{"formula": "YSc3Zn8", "sg": "P3m1", "xc": "DFT (r2SCAN)", "average DOS within approximately ±0.4 eV of the Fermi level [states/eV per atom]": 0.722}
{"formula": "Y6GaBi2", "sg": "#157", "xc": "TM", "average DOS within approximately ±0.4 eV of the Fermi level [states/eV per atom]": 1.346}
{"formula": "AuCuSn2", "sg": "#1", "case": "tin-site germanium (site 3 of 6), 1 in 12", "xc": "HISS", "average DOS within approximately ±0.4 eV of the Fermi level [states/eV per atom]": 0.308}
{"formula": "B2 CoAl", "case": "cobalt-site lead, 1 in 16", "xc": "TM", "remark": "doubtful", "average DOS within approximately ±0.4 eV of the Fermi level [states/eV per atom]": 0.469, "spin polarisation in the vicinity of the Fermi level [%]": 12.38, "net spin magnetic moment per cell [μB]": 3.006, "largest on-site spin moment [μB]": 0.619}
{"formula": "Hf2Fe2Zn", "sg": "#127", "case": "neutral hafnium vacancy, 30-atom cell", "xc": "DFT (r2SCAN)", "average DOS within approximately ±0.4 eV of the Fermi level [states/eV per atom]": 0.760, "spin polarisation in the vicinity of the Fermi level [%]": -10.78, "largest on-site spin moment [μB]": 3.155}
{"formula": "MgCu2O3", "sg": "#59", "case": "oxygen-site carbon (4-fold site), 1 in 24", "xc": "DFT (r2SCAN)", "average DOS within approximately ±0.4 eV of the Fermi level [states/eV per atom]": 0.365}
{"formula": "V2CoOs", "sg": "P4/mmm", "xc": "DFT (LDA)", "average DOS within approximately ±0.4 eV of the Fermi level [states/eV per atom]": 1.222, "spin polarisation in the vicinity of the Fermi level [%]": 5.46, "largest on-site spin moment [μB]": 1.155, "orbital magnetic moment of the most magnetic element [μB]": 0.054, "mixing energy relative to VCo and VOs in the Pm-3m structure [meV atom⁻¹]": -19.38}
{"formula": "Mg3Zr3Sc", "sg": "#63", "xc": "DFT (r2SCAN)", "average DOS within approximately ±0.4 eV of the Fermi level [states/eV per atom]": 0.677, "mixing energy relative to Mg3Zr4 and Mg3Sc4 in the I4/mmm structure [meV atom⁻¹]": -15.87}
{"formula": "Ba3Mg3Au6ZnCd2", "sg": "#5", "xc": "DFT (PBEsol)", "average DOS within approximately ±0.4 eV of the Fermi level [states/eV per atom]": 0.478, "mixing energy relative to BaMgAu2Zn and BaMgAu2Cd in the C2 structure [meV atom⁻¹]": 5.378}
{"formula": "ordered Zr0.5Ti1.5V3Ir", "sg": "#160", "xc": "BEEF-vdW", "average DOS within approximately ±0.4 eV of the Fermi level [states/eV per atom]": 0.862, "mixing energy relative to Zr2V3Ir and Ti2V3Ir in the R-3m structure [meV atom⁻¹]": 5.909}
{"formula": "Ti5Al2C3 MAX phase", "case": "carbon-site nitrogen (site 2 of 2), 11.1% N", "xc": "v2-sregTM", "average DOS within approximately ±0.4 eV of the Fermi level [states/eV per atom]": 0.345}
{"formula": "HfTaPd6", "sg": "P63/mmc", "case": "neutral Pd-on-Ta antisite, 48-atom cell", "xc": "r2SCAN+D3(BJ)-ATM", "average DOS within approximately ±0.4 eV of the Fermi level [states/eV per atom]": 0.261}
{"formula": "ordered Hf0.5Ti0.5Pd2Al", "sg": "#187", "case": "aluminum-site silicon, 1 in 8", "xc": "hybrid DFT (HSE06)", "average DOS within approximately ±0.4 eV of the Fermi level [states/eV per atom]": 0.405}
{"formula": "Sr8PtBi5", "sg": "#82", "xc": "OFR2", "average DOS within approximately ±0.4 eV of the Fermi level [states/eV per atom]": 0.565}
{"formula": "NiPdSn8", "sg": "#21", "xc": "BEEF-vdW", "average DOS within approximately ±0.4 eV of the Fermi level [states/eV per atom]": 0.444, "mixing energy relative to PdSn4 and NiSn4 in the Ccce structure [meV atom⁻¹]": -1.060}
{"formula": "Ge7C", "sg": "#25", "case": "germanium-site manganese (site 1 of 5), 1 in 56", "xc": "DFT (PBEsol)", "average DOS within approximately ±0.4 eV of the Fermi level [states/eV per atom]": 0.125, "spin polarisation in the vicinity of the Fermi level [%]": 3.25, "net spin magnetic moment per cell [μB]": 3.416, "largest on-site spin moment [μB]": 3.175}